Calculated properties

Within harmonic transition-state theory on rev-vdW-DF2, the reaction NH3* → NH2* + H* on Ru(0001) precovered with 2.5 acac per nm² (1.59 nm² cell, acac: acetylacetonate) (remark: this method missed its lab check on clean surfaces' barriers; the barrier may be too high, as the path starts above the reactants' lowest state) is found to have a log10 of the forward rate coefficient in s⁻¹ at 200 °C of -4.2, a log10 of the forward rate coefficient in s⁻¹ at 300 °C of -1.1, a log10 of the forward rate coefficient in s⁻¹ at 400 °C of 1.2, a log10 of the site-normalized backward rate constant in s⁻¹ at unit coverages, 300 °C of -1.0 and a log10(reaction probability per collision from the gas) at 300 °C, site blocking by the layer ignored of -5.4.
an unsupported (211) nanosheet comprising 5 cationic layers of antipolar Pbca-Hf0.5Zr0.5O2 (indexed with a = 10.0 Å, b = 5.2 Å, c = 5.1 Å, alternating Hf/Zr layers, coverage of 8 H2O per 90 Å² surface cell on each side) was studied in r²SCAN+rVV10 (remark: this method missed its lab check), where its surface formation energy (mean of both faces, relative to the crystal and free H2O at 0 K) equals -0.24 J/m² and its ΔE per adsorbed H2O with respect to the clean film (negative when adsorption is favored) equals -1.267 eV.
Within r²SCAN, Ru diffusion by exchange with a vacancy in cubic titanium(III) nitride (space group Fm-3m) (substitutional on the Ti site, paired with V_Ti) (remark: not checked against measurements; activation energies built on it missed their lab check) is found to have a migration barrier in all three dimensions of 3.63 eV and an energy of the highest solute–vacancy exchange transition state above the lowest-energy solute–vacancy pair of 2.96 eV.
Within RPBE + defect scattering theory, hexagonal Al3Y (space group P6_3/mmc) (remark: not checked against measurements; this defect holds the excess only above a site fraction of about 1e-08 at 400 °C) is found to have a dilute-limit residual resistivity increase per at.% of excess Y, off-stoichiometry accommodated by Y antisites on the Al sublattice of 44.9 micro-ohm cm.
Within r²SCAN, GaN (space group P63mc) (wurtzite structure, in biaxial tension in (11-20), equal strains in the plane, free along its normal) is found to have a volumetric strain under a biaxial strain of 12% of 20.6 %.
The reaction Si-C + H2O → Si-OH + H-C of one molecule with one Si-C bond in Si32C16O48H32 model of organosilicate glass (SiCOH) in which one bridge in four is CH2 (pristine host without the molecule, one typical scissile bond (1.86 Å), target Si bearing 2 O and 2 C, leaving-group C attached to 2 H and 2 Si at 108°, 110° and 118° to the scissile bond) was studied in r²SCAN+rVV10 (remark: the glass is a bond-switching model), where its attacked-Si Bader charge equals 3.04 e and its net atomic charge of the leaving C from Bader analysis equals -1.41 e.
the surface reaction CNH_ads → NH_ads + C_ads at the Al-terminated (110) surface of Al3Ta was studied in rev-vdW-DF2, where its breaking C-N bond distance at the TS equals 2.08 Å, its modulus of the imaginary harmonic frequency of the transition structure on a rigid slab equals 412 cm-1, its net atomic Bader charges summed over the adsorbate in the transition state equals -3.16 e and its ZPVE correction to the forward barrier height equals -0.05 eV.
Within r²SCAN + spin-orbit coupling, tetragonal KCu2Se2 (space group I4/mmm) (at the r2SCAN equilibrium geometry) is found to have an a-axis ρ₀λ figure of merit in the constant-mean-free-path approximation of 17.7 ×10⁻¹⁶ Ω m², a resistivity–mean free path product for transport along c, constant-λ approximation of 116 ×10⁻¹⁶ Ω m² and a constant-mean-free-path ρλ (harmonic mean over the three principal axes) of 24.7 ×10⁻¹⁶ Ω m².
Within LAK on r²SCAN geometries, a Ga atom (neighbours O at 1.82, 1.83, 1.87 and 1.97 Å; nearest metal Ga at 2.98 Å; 4.3 Å from the defect) at an O vacancy (charge +1; the missing O was bonded to 1 In and 3 Zn; nearest metals In at 1.9 Å, Zn at 2.3 Å, Zn at 2.3 Å, Zn at 2.5 Å and Ga at 3.8 Å) in low-density non-crystalline InGaZnO4 (mass density 5.24 g/cm³) (remark: not checked against measurements; a learned potential made the glass; the isotropic part lacks core polarization; this form is never the stable one in HSE06) is found to have a ⁶⁹Ga Fermi-contact hyperfine constant of 48.0 MHz, a ⁶⁹Ga hyperfine tensor eigenvalue closest to zero of 45.6 MHz, a ⁶⁹Ga hyperfine principal value (intermediate in magnitude) of 46.5 MHz and a largest-magnitude ⁶⁹Ga A-tensor principal component of 51.8 MHz.
Within vdW-DF2, Co(CO)3(NO) on clean Co(0001) (molecularly adsorbed at 1.19 per nm²) (remark: the same calculation in r2SCAN+rVV10 missed its lab check) is found to have a binding energy to the surface (negative if bound) of -1.16 eV.
Within rev-vdW-DF2//r²SCAN+rVV10, the reaction Mo(CO)6 → Mo(CO)5* + CO at a full inhibitor layer of pivalic acid (bound by tBuCOOH + OH* → C5H9O2* + H2O; 2.8 per nm²) on OH-terminated amorphous SiO2 (4.1 OH nm⁻²) (simulation cell cross-section 1.45 nm²) (remark: not checked against measurements; one patch of a glass that a learned potential made; the slab has a lower form) is found to have a ΔE‡ relative to the separated reactants of 1.74 eV, an activation barrier from the adsorbed state of 2.22 eV, a change in transition-state energy on inhibition, inhibited minus uninhibited, most favourable site on each surface of 1.22 eV, an E(adsorbed products) − E(separated reactants) of 1.43 eV and an E(separated products) − E(separated reactants) of 1.60 eV.
A Sn_Ca center in cubic calcium difluoride (space group Fm-3m) (best-case growth conditions for incorporation, μ_Sn = 0 eV and μ_Ca = -5.46 eV with the elemental standard states as zero) was studied in r²SCAN with HSE06 band edges (remark: not checked against measurements), where its formation energy in the +2 charge state with the Fermi level at the valence band maximum equals -7.96 eV, its formation energy in the +1 charge state with the Fermi level at the valence band maximum equals -3.48 eV, its formation energy in the 0 charge state with the Fermi level at the valence band maximum equals 0.62 eV, its formation energy in the -1 charge state with the Fermi level at the valence band maximum equals 9.08 eV, its formation energy in the -2 charge state with the Fermi level at the valence band maximum equals 17.15 eV and its energy of defect formation with the Fermi level at the gap centre equals 0.62 eV.
The metal atom (of those within 4 Å) whose 1s level changes most at interstitial H (charge +1) in a-InGaO (In:Ga = 2:1) was studied in r²SCAN ΔSCF (remark: not checked against measurements; a learned potential made the glass; some sites include a lasting rearrangement of the glass), where its 1σ spread of the In 3d core-level binding-energy shift over 6 sites where that atom is In equals 0.23 eV.
the step in which adsorbed Rh(CH2CHCH2)(CO)2 and adsorbed O react to give adsorbed Rh(CH2CHCH2)(CO) and adsorbed CO2 on Rh(111) was studied in optB88-vdW//rev-vdW-DF2 (remark: the same calculation in rev-vdW-DF2 missed its lab check; the path may rise further; only an estimate, as no saddle converged), where its ΔE‡ from the separately adsorbed reactants equals 1.69 eV.
Within r²SCAN+rVV10, the reaction Si-N + HBr → Si-Br + H-N of one molecule with one Si-N bond in hydrogenated amorphous silicon carbonitride (SiCN:H) with 39% H (modelled as Si36N22C28H54) (at one 1.77 Å bond picked as typical, with the attacked Si bonded to 3 N and 1 C, and the leaving N to 3 Si at angles of 118° and 122° to the bond, at the transition state) (remark: the glass is a bond-switching model; the highest of 2 saddles) is found to have an attacked-Si Bader charge of 2.79 e, a net atomic charge of the leaving N from Bader analysis of -1.95 e, an AIM charge on the bromine atom from the reactant molecule of -0.71 e and an atoms-in-molecules (AIM) net charge of the transferred hydrogen of 0.43 e.
Within PBEsol (partly with r²SCAN force constants) + T-matrix, a Ga_Si center in zinc-blende GeSi (ordered model, q = -1) (remark: not checked against measurements; the real, disordered material conducts heat much less well) is found to have a phonon frequency at the scattering resonance of 2.2 THz.
Within harmonic transition-state theory on r²SCAN+rVV10//rev-vdW-DF2, the reaction H2* + Cl* → HCl* + H* on Al/Sc-terminated Al3Sc(111) (remark: the same calculation in rev-vdW-DF2 missed its lab check on barriers) is found to have a log10 of the forward rate coefficient in s⁻¹ per surface site at 200 °C, for unit coverages of the reactants of -1.0, a log10 of the forward rate coefficient in s⁻¹ per surface site at 300 °C, for unit coverages of the reactants of 1.3, a log10 of the forward rate coefficient in s⁻¹ per surface site at 400 °C, for unit coverages of the reactants of 2.9 and a log10 of the site-normalized backward rate constant in s⁻¹ at unit coverages, 300 °C of 10.8.
gaseous Al(O2CH)2 (name: bis(formato)aluminium) was studied in ωB97M-V//ωB97X-D3(BJ) (remark: not checked against measurements), where its vertical ionization energy equals 7.47 eV, its adiabatic ionization potential equals 5.94 eV, its vertical first electron affinity equals 0.57 eV, its adiabatic electron affinity EA_ad (anion undergoes rearrangement) equals 1.69 eV and its anion vertical detachment energy (after anion rearrangement) equals 3.34 eV.
Within r²SCAN, oxygen vacancy in 2:3:1 amorphous In-Ga-Zn oxide (In:Ga:Zn cation ratio) (174-atom supercell, sample 3) (remark: a learned potential made the glass; not checked against measurements) is found to have a long-range migration enthalpy Em from the ground-state site, q = +2 of 1.48 eV.
Within CCSD(T)//ωB97X-D3(BJ), the reaction AlF(NH2)2(g) → Al(NH2)2(g) + F(g) (remark: not checked against measurements) is found to have a BDE(0 K) of 6.92 eV.
Within B2GP-PLYP-D3(BJ)//ωB97X-D3(BJ), the gas-phase ion-pair formation e⁻ + GeMe(NH2)2 → GeMe(NH2)⁺ + NH2⁻ + e⁻ (remark: not checked against measurements) is found to have a 0 K thermochemical limit for the reaction of 9.35 eV.
F on O's site next to interstitial H in ZrSiO4 (space group I41/amd) (charge -1, C1 symmetry, local vibrational mode: the 2nd highest of 4, a bend or wag of H across its bond to Si) was studied in RPBE at r²SCAN's lattice, where its harmonic wavenumber ν̃ equals 1292 cm-1.
Within r²SCAN + Landauer transport, the bcc W(110) / Al-terminated θ-CuAl2(110) junction (stacking from bottom to top, 11:4 coincidence cell, strain ≤ 2.3%, close-packed rows rotated by 13° from one crystal to the next) (remark: this method missed its lab check on sharp joins of pure metals; an idealized interface; may not be converged; a lower structure may exist) is found to have a resistance-area product of 2.97 fΩ m², a mean electron reflectance for upward incidence from the lower W of 69.4 %, a mean backscattering probability for electrons from the upper CuAl2 of 72.5 % and a Landauer conductance per unit area of 0.2389 ×10¹⁵ S/m².
P21/c ZrO2 with 6.25% of the cations replaced by Ge (in-plane cell vectors of the polar phase's (001) plane scaled by -1% biaxial strain, own orientation of lowest energy, one special quasi-random Zr30Ge2O64 cell) was studied in GGA-PBEsol (remark: not checked against measurements), where its total energy difference with respect to the Pca2_1 ferroelectric film equals -37.1 meV per formula unit.
Within HSE, Ge on N's site in wurtzite AlN (space group P63mc) (charge 0, spin 1/2, about C1 symmetry, nucleus: Al with 3 N at 1.88 to 1.89 Å and 1 Ge at 2.26 Å, 2.26 Å from the atom with the most spin) (remark: the isotropic part lacks core polarization) is found to have a ²⁷Al principal hyperfine constant Aii (smallest in magnitude) of -13.3 MHz, a ²⁷Al principal hyperfine constant Aii (middle in magnitude) of -14.8 MHz and a ²⁷Al principal hyperfine constant Aii (largest in magnitude) of -15.2 MHz.
A C atom (bonded to 3 H and In, and to Ru of the surface; one of 2 alike) of intact adsorbed InMe3 on RuAl(110) (clean surface) (adsorbate coverage of 1.00 per nm²) was studied in r²SCAN ΔSCF on r²SCAN+rVV10 geometries (remark: its lab check passed, but had no case like this; at best metastable, as a reacted form is lower), where its C 1s core-electron binding energy (CEBE) from EF on a scale anchored to one measured line equals 283.30 eV.
Within ωB97M-V/SMD//B3LYP-D4, the wet-etch reaction in which aqueous HF2⁻ breaks the Si-Si bond of silicon modeled as a SiH2(OH)-Si(SiH3)3 cluster (associative pathway, 3 additional explicit waters, etchant concentration 1 mol/L) (remark: this method missed its lab check) is found to have a relative Gibbs energy of the pre-reactive complex (25 °C, separated reactants as zero) of 18.6 kJ/mol, a Gibbs free energy of the first transition state (Si-F bond formation and 2 H transfers) relative to the separated reactants at 25 °C of 44.1 kJ/mol, a ΔG of the first intermediate (adduct) vs. separated reactants at 25 °C of 25.4 kJ/mol, a G_rel of the second TS (Si–Si bond rupture, 25 °C, zero at the isolated reactants) of 29.2 kJ/mol, a second-intermediate free energy referenced to the free reactants (bond broken, entering group bonded to the centre, 25 °C) of 11.3 kJ/mol and a ΔG(TS3, H transfer) vs. separated reactants at 25 °C of 30.8 kJ/mol.
The reaction Hf(Me2amd)* + 3 Cl* → Hf vacancy + HfCl3(Me2amd)(g) (Me2amd = N,N'-dimethylacetamidinate) at a top Hf atom (originally bonded to 4 O and 3 Cl) on chlorinated monoclinic HfO2(-111) surface at a Cl coverage of 9.2 nm⁻² (1.31 nm^2 surface supercell) was studied in RPBE//r²SCAN+rVV10 (remark: not checked against measurements; includes the strain of a crowded layer; may include a rearrangement of the surface), where its E_des(etch product) equals -0.44 eV.
Within r²SCAN+rVV10, NF3 on hydroxylated hexagonal La2O3(0001) at 10.0 OH nm⁻² (molecularly adsorbed at 0.83 per nm²) (remark: one of several forms of this termination; the surface is metastable, as it has a lower form; at best metastable, as a reacted form is lower in r2SCAN+rVV10) is found to have a d_min(N_ads-La_surf) of 3.21 Å and a maximum change in F–N bond length upon adsorption of 0.004 Å.
the gas-phase dissociative ionization e⁻ + nPr → C2H5 + CH2⁺ + 2 e⁻ (parent molecule: propyl radical) was studied in B2GP-PLYP-D3(BJ)//ωB97X-D3(BJ) (remark: not checked against measurements), where its 0 K thermochemical limit for the reaction equals 14.37 eV.
Si-doped Pbcn HfO2 (6.25 cat.% Si) (zero stress, one Hf30Si2O64 special quasirandom structure (SQS)) was studied in GGA-PBEsol (remark: not checked against measurements), where its pseudocubic short-axis length equals 4.875 Å, its middle pseudocubic lattice parameter equals 5.138 Å and its longest cell edge in the pseudocubic setting equals 5.632 Å.
Within rev-vdW-DF2, *IrCl3 → *IrCl2 + *Cl over Ir(111) (remark: this method puts whole depositions too far uphill; a bond is so stretched that an adsorbate may be little more than its pieces) is found to have a ΔE of reaction with adsorbates at infinite separation of -0.30 eV.